DFT results

## Cu₂O(100) (native Cu oxide model, 5.6 bridging OH/nm²) vs. methylated a-SiO₂ (SiOCH model, 2.8 Si-CH₃/nm² and 1.4 OH/nm²), initial uptake of bis(ethylcyclopentadienyl)ruthenium after the inhibitor aniline (100 Pa; a layer with a one-molecule gap in each cell wherever it stays), P_prec = 10 Pa
transition-state theory on rev-vdW-DF2//r²SCAN+rVV10 (no better than guessing on published processes) results
remark: this method missed its lab check on sticking probabilities; first steps on ideal surfaces, not a film's selectivity; one patch of a glass that a learned potential made; the slab may have a lower form; this approach missed its lab check on selectivity; uptake on SiOCH is rough; uptake on oxidised Cu is rough
decades of uptake selectivity, oxidised Cu over SiOCH, at 250 °C: 1.8
decades of uptake selectivity, oxidised Cu over SiOCH, at 350 °C: 1.4